Q: What does r2SCAN+U give for MnFeCl4 (P21212)?
A: The computed minimum direct energy gap is 3.26 eV.

Q: What does HSE06 give for RbTl4Br5 (Cmcm)?
A: The computed minimum direct energy gap is 3.27 eV and the computed band gap in the presence of spin-orbit coupling is 2.77 eV.

Q: What does r2SCANh give for AgZn3BS5 (P1)?
A: The computed minimum direct energy gap is 3.24 eV and the ρ is 4.32 g cm⁻³.

Q: What does HSE06 give for SrCdSi2O6 (C2/c)?
A: The computed minimum direct energy gap is 5.60 eV.